First-principles data

Sr2FeVO6 (space group P4/mmm) (on the lattice of Ca2FeVO6) was studied in PBEsol, where its total magnetic moment per atom equals 0.3 μ_B/atom.
Within MACE-MPA-0 (machine-learned potential), GaAl2B3Sb6 (space group P3m1) is found to have a bulk modulus of 67 GPa.
Within LDA, GeSi2 (space group Cm) is found to have a volume per atom of 20 Å³ per atom.
Ti2SiGeN4O2 (space group P1) (-1% biaxial strain in the (001) plane) was studied in PBEsol, where its harmonic average of the effective mass of holes over crystal directions equals 1.660 m_0, its strain energy per atom equals 1.566 meV per atom and its average in-plane stress (tensile positive) equals -1.387 GPa.
Ba2ZrNbO6 (space group P4/mmm) was studied in PBE, where its density of states N(E) averaged over approximately E_F ± 0.2 eV equals 0.234 states/eV per atom, its Voigt–Reuss–Hill shear modulus equals 89.15 GPa, its Hill Young's modulus E_H equals 225.1 GPa, its ν (Hill average) equals 0.263, its polycrystalline P-wave velocity equals 6.615 km/s and its S-wave velocity of the polycrystalline material equals 3.753 km/s.
Within rigid-ion Morse (force field), GeSi2O6 (space group C222) (+1% biaxial strain in the (001) plane) is found to have a volume per atom of 15 Å³ per atom.
MnFePtNi (space group P4mm) (+3% biaxial strain in the (100) plane) was studied in PBEsol, where its total magnetic moment per atom equals 0.0 μ_B/atom.
Within PW91, Ni3Ta (space group I4/mmm) (on the lattice of Ni3Fe) is found to have a calculated band gap of 0.0 eV.